Within r²SCAN-D4//ωB97X-D3(BJ), the reactant complex of the gas-phase oxidative addition Cu(acac) + NH3 → CuH(acac)(NH2) (singlet; acac: acetylacetonate) (remark: not checked against measurements) is found to have an enthalpy at 298 K with respect to the infinitely separated reactants of -123.0 kJ/mol.